Co3CuZr8 [C222], (010) plane strained biaxially by +1% by DFT-r2SCAN => DOS near E_F (about ±0.4 eV) 1.135 states/eV per atom, strain energy 0.981 meV per atom, mean biaxial stress (tension positive) 0.950 GPa
Ni3S4 [Fd-3m] by DFT (LDA) => DOS near E_F (about ±0.4 eV) 0.625 states/eV per atom
FeIn4 [Im-3m], 120-degree spiral spin configuration by DFT-r2SCAN => DOS near E_F (about ±0.4 eV) 0.538 states/eV per atom, maximum local spin moment 2.521 Bohr magnetons
C3Ge4PbTa6 [R3m] by DFT (LDA) => DOS near E_F (about ±0.4 eV) 0.715 states/eV per atom
FeTa [Pm-3m], collinear uudd ordering by PBEsol+SOC => DOS near E_F (about ±0.4 eV) 1.036 states/eV per atom, maximum local spin moment 1.025 Bohr magnetons, maximum absolute m_orb over all atomic sites 0.050 Bohr magnetons
Cl2NiO2Sr2 [I4/mmm], ferromagnetic (001) planes stacked antiferromagnetically by DFT-r2SCAN => DOS near E_F (about ±0.4 eV) 0.242 states/eV per atom, maximum local spin moment 1.072 Bohr magnetons
C14 TiCr2 [P63/mmc], -2% biaxial strain in the (0001) plane by r²SCAN+rVV10 => DOS near E_F (about ±0.4 eV) 0.697 states/eV per atom, strain energy 11.25 meV per atom, mean biaxial stress (tension positive) -6.798 GPa
AlLaMgY [F-43m] by HSE03 => DOS near E_F (about ±0.4 eV) 0.580 states/eV per atom